DFT results

Within ωB97M-V with measured sublimation enthalpies, the reaction Ru(dmpd)2(g) + 14 (CH3)2NNH2(g) → Ru(s) + 14 CH3NCH2(g) + 14 HCN(g) + 25 H2(g) (dmpd: 2,4-dimethylpentadienyl) (remark: this method missed its lab check) is found to have a reaction enthalpy at 298 K of 19.78 eV. A free-standing (0001) slab, 0.8 nm thick, of MoP (P-6m2) (5 atomic layers thick, Mo-terminated top and bottom, top side covered with 5.5 ordered H adatoms per nm²) was studied in r2SCAN (remark: this method missed its lab check on elements' work functions; magnetic here, unlike the bulk, perhaps spuriously), where its work function (mean of the top and bottom faces) equals 4.14 eV. Fe on Si's site in beta-Si3N4 (P63/m) (charge -1, 5 unpaired electrons) was studied in HSE06 (partly with r²SCAN force constants) + T-matrix (remark: not checked against measurements; the defect's scattering is probably a little low; a weak resonance can come from the cell's size; leaves out scattering by the defect's spin or reorientation; this method makes the pure crystal's conductivity far too high), where its resonant phonon-scattering frequency equals 5.3 THz. the gas-phase ligand-exchange reaction Nb(CH3)3Cl2 + Si2H6 → NbH(CH3)2Cl2 + CH3SiH2SiH3 was studied in CCSD(T)//ωB97X-D3(BJ) (remark: not checked against measurements), where its reaction enthalpy at 298 K equals -3.2 kJ/mol. Ir(CH2CHCH2)(CO) adsorbed on Ir(211) was studied in rev-vdW-DF2, where its net Bader charge on the adsorbate equals -0.04 e, its work function change on adsorption (one adsorbate per 1.09 nm²) equals -0.44 eV and its highest harmonic wavenumber of the adsorbate equals 3021 cm-1. Within r²SCAN+rVV10, the reaction SiH2(g) + H* → SiH3* (insertion in a surface bond) at a surface Si atom that is rebonded to a step on hydrogen-terminated Si(001)-2×1 surface with SB steps in the rebonded configuration (surface cell area 4.73 nm²) (remark: a structure isn't fully relaxed) is found to have a zero-point correction to the reaction energy (from the separated reactants to the product) of 0.15 eV. Within ωB97X-D3(BJ), the gas-phase ligand exchange Al(CH3CH(CH3)O)(CH3)2 + Zn(C2H5)2 → Al(CH3CH(CH3)O)(C2H5)(CH3) + Zn(C2H5)(CH3) is found to have a Al-C distance (reacting bond in the first reactant) of 1.95 Å, a Al-C Mayer bond order (reacting bond in the first reactant) of 1.08, a Hirshfeld charge on the Al in the first reactant of 0.61 e, a Zn-C distance (reacting bond in the second reactant) of 1.96 Å, a Zn-C Mayer bond order (reacting bond in the second reactant) of 0.97 and a Hirshfeld charge on the Zn in the second reactant of 0.48 e. Within LAK on r²SCAN geometries, a Ga atom (bonded to 4 O; 3.90 Å from the defect) at interstitial H (charge -1; as H on metal; nearest metals In at 1.9 Å, In at 2.0 Å, Zn at 3.3 Å, Zn at 3.3 Å and Ga at 3.3 Å) in non-crystalline InGaZnO4 (remark: such values missed their lab check; a learned potential made the glass; usually not the lowest form at this charge) is found to have a quadrupole coupling C_Q of ⁷¹Ga of 26.7 MHz. VSi2 (P6222) (V-rich by 0.2 at.%) was studied in RPBE + dilute-defect thermodynamics (remark: the same calculation in r2SCAN missed its lab check on diffusion in compounds; a lower path may exist), where its effective activation energy at 300 °C of diffusion by the V vacancy, formation plus migration (along c) equals 7.70 eV and its effective activation energy at 300 °C of diffusion by the Si antisite-vacancy pair, formation plus migration (along c) equals 12.18 eV. a free-standing (210) film of 7 cation layers cut from antipolar orthorhombic (Pbca) Hf0.5Zr0.5O2 (indexed on a 10.0 × 5.2 × 5.1 Å cell, Hf and Zr in alternate planes, bare) was studied in r²SCAN+rVV10 (remark: not checked against measurements), where its surface energy (mean of both faces) equals 2.03 J/m2, its energy relative to the bulk monoclinic (P21/c) phase equals 687.2 meV per cation, its energy of the crystal that it was cut from relative to the bulk monoclinic (P21/c) phase equals 22.0 meV per cation and its magnitude of the difference between its faces' vacuum levels equals 0.24 eV. [Y(OH)3(H2O)4] in water (capped octahedral, singlet) was studied in ωB97M-V/SMD//B3LYP-D4 with no outer waters, where its intrinsic atomic orbital charge on Y equals 1.37 e, its mean intrinsic atomic orbital charge per water ligand equals 0.12 e, its mean intrinsic atomic orbital charge per hydroxide ligand equals -0.62 e and its intrinsic atomic orbital charge on the most positive H equals 0.427 e. Within r2SCAN, Al on Ga's site next to interstitial Ga in β-Ga2O3 (C2/m) (charge +1, at a 4-fold site of Ga, Cs symmetry, local vibrational mode: the only one) (remark: the structure may be metastable in r2SCAN) is found to have a share of the mode's kinetic energy (on the defect's Al) of 0.39, a share of the mode's kinetic energy (on an O 1.72 Å from the defect's Al, the higher in share of 2 such) of 0.29 and a share of the mode's kinetic energy (on an O 1.72 Å from the defect's Al, the lower in share of 2 such) of 0.27.